* SrPo4Te3 (Pm-3m, cubic): PBEsol mass per unit volume 7.76 g/cm³, ΔE vs. competing phases 35 meV per atom, DOS at the Fermi level 0.44 per eV per atom
* In4Ga3N7 (P31), temperature: 300, grain: 20: Boltzmann equation in r2SCAN average lattice thermal conductivity at 300 K from the Boltzmann transport equation with r2SCAN 37.25 W m-1 K-1, r2SCAN BTE phonon thermal conductivity κ_ph in the direction of poorest heat conduction at 300 K 36.96 W m-1 K-1, κ_L anisotropy (max/min) at 300 K from the r²SCAN phonon BTE 1.02, r2SCAN BTE mode-averaged phonon linewidth normalized by frequency at 300 K 0.28 %, proportion of κ_L due to wave-like phonon tunnelling at 300 K (Boltzmann equation, r2SCAN) 0.68 %, direction-averaged κ_L (r2SCAN, phonon BTE, 300 K, grain size 20 nm) 4.21 W m-1 K-1
* magnesium cobaltite (Fd-3m, cubic): r2SCAN+U+rVV10 magnetization M 0.00 μB per atom
* WMoSe2S2 (Pmc21): r2SCAN+rVV10 magnetization M 0.00 μB per atom
* Os2TiZr (Fm-3m, cubic): r²SCAN shear elastic modulus 118 GPa, Young modulus 304 GPa
* GeSbTe (Pnna, orthorhombic), temperature: 600, bands: hse06, carriers: electrons, doping: 19: phonons at Γ and the response to a field (r2SCAN+rVV10) static dielectric constant used in AMSET 15.4, effective PO phonon energy ħω_PO 7 meV
* antimony telluride (Pnma, orthorhombic), temperature: 600, bands: hse06, carriers: electrons, doping: 19: AMSET without the carriers' screening of phonons (r2SCAN's bands fitted to HSE06's, with spin-orbit coupling) polar optical phonon scattering rate of electrons in the pure crystal at 600 K 103.4 per ps, Seebeck coefficient calculated with AMSET at 600 K and an electron concentration of 10¹⁹ cm⁻³ -385 μV K⁻¹
* LuGaO3 (P63/mmc), (10-11) surface: r²SCAN surface formation energy 1.35 J m-2